* tetragonal MgPt4ZnSb [P4/mmm]: PET-OMat-S (machine-learned potential) single-crystal elastic constant C44 51.30 GPa, ν (Hill average) 0.341, polycrystalline longitudinal sound velocity 3.948 km s⁻¹, polycrystalline shear wave velocity 1.941 km s⁻¹, elastic Debye temperature θD 251.2 K
* monoclinic ordered LiTlS0.5Te1.5 [C2], +0.5% (001) biaxial strain: HSE06 (remark: without LO-TO splitting) highest phonon wavenumber at q = 0 (without LO–TO splitting) 360 1/cm
* tetragonal TiNi2Si2 [I4/mmm], at 10 gigapascals: PBEsol minimum optical phonon frequency ω_min at the Γ point (imaginary modes negative) 187.2 1/cm
* orthorhombic ZnSiO3 [Amm2]: CAM-B3LYP computed smallest valence-to-conduction band gap at the same k-point 8.055 eV
* Ta3TiC4 [Pmmm]: WC electronic DOS in a window of about ±0.2 eV centered on the Fermi energy 0.332 states/eV per atom
* Sc3InN4 [Pmmm], -1.2% biaxial strain in the (010) plane: r2SCAN minimum optical phonon frequency ω_min at the Γ point (imaginary modes negative) 140.5 1/cm
* monoclinic ordered CdSiAs0.5Sb1.5 [C2]: r2SCAN effective mass of electrons 0.05 m_0
* trigonal ordered Mg0.5Hg0.25Zn0.25Te [P3m1]: PBEsol bulk modulus 40 GPa
* monoclinic ordered CsCdBr0.5Cl2.5 [Cm]: r²SCANh+SOC computed bandgap 4.3 eV
* tetragonal HfRhPdZn [I-4m2], in the HfRhNiZn lattice: PBEsol basal-plane ρλ 41.83 10⁻¹⁶ Ω m², ρλ product along [001] 5.696 10⁻¹⁶ Ω m²
* Mg2Ti2Pd [I4/mmm]: PBEsol minimum optical phonon frequency ω_min at the Γ point (imaginary modes negative) 108.1 1/cm
* monoclinic Mg2Te3O [P21]: r2SCAN formation energy -1.1 eV/atom
* orthorhombic BaSeI [Immm]: rVV10 effective mass of electrons 0.77 m_0
* rhombohedral BiAsSe3 [R3m], at 1 gigapascals: HSE06+D3(BJ) cell volume per atom 24 Å³/atom
* Ba2TaNO3 [Cmcm]: GW (G0W0@r²SCAN) computed smallest valence-to-conduction band gap at the same k-point 2.025 eV
* cubic Na3TeF [Pm-3m], uniaxial strain ε = +3.6% along [111]: r2SCAN total (electronic + ionic) dielectric constant 10